Simulation summary

When S1 Se2 Y2 (No. 47) is calculated with HSE06, the atomic volume is 28.5 A^3/atom.

When Ca2BeWO6 (I4/m) is calculated with HSE06, the total magnetic moment per atom is 0.00 μB per atom.